## Ni4Pt3SnV2 in C2/m
GGA-PBE results
density: 12.58 g/cm³
energy above competing phases: 63 meV/atom
cohesive energy: 5.28 eV/atom
states at Fermi level: 0.67 per eV per atom

## Co5O12Sc2 in P-1
GGA-PBE results
density: 4.78 g/cm³
energy above competing phases: 15 meV/atom
cohesive energy: 5.36 eV/atom
states at Fermi level: 0.45 per eV per atom

## SrZnGa in P63/mmc
r²SCAN results
density: 4.94 g/cm³
energy above competing phases: 16 meV/atom
cohesive energy: 2.44 eV/atom
states at Fermi level: 0.73 per eV per atom

## CF2N2S2 in Fmm2
r2SCAN+D4 results
density: 2.16 g/cm³
energy above competing phases: 388 meV/atom

## LiTaSiO5 in Cc
r²SCAN results
density: 5.13 g/cm³
energy above competing phases: 11 meV/atom
cohesive energy: 6.53 eV/atom

## Cl6MoTi in P312
r2SCAN+U+rVV10 results
density: 3.06 g/cm³
energy above competing phases: 6 meV/atom

## BaBe2O7Si2 in Fmm2
r²SCAN results
density: 4.01 g/cm³
energy above competing phases: 77 meV/atom
cohesive energy: 6.32 eV/atom
experimental value: BaBe2O7Si2 (barylite, Pna21): density = 4.038 g/cm³ (calculated from X-ray cell)

## Ag2BaGeS4 in I-42m
GGA-PBE results
density: 4.74 g/cm³
energy above competing phases: -34 meV/atom
cohesive energy: 3.65 eV/atom
experimental value: density = 4.93 g/cm³ (tetragonal, calculated from X-ray cell)